Computed values

## VSnS2Se2 [P3m1], +1% biaxial strain in the (0001) plane
DFT-LDA results
N(E) within ~0.2 eV of E_F: 0.442 states/eV per atom
spin polarization near the Fermi level: 79.01 %
largest atomic spin magnetic moment: 1.427 Bohr magnetons

## CsCl-type RuV, under biaxial strain of +2% in the (001) plane, other dimensions fixed
GGA-PBE results
N(E) within ~0.2 eV of E_F: 1.766 states/eV per atom
average Fermi velocity: 2.745 10⁵ m/s
E_strain: 18.19 meV atom⁻¹
average in-plane normal stress (+ tensile, − compressive): 9.726 GPa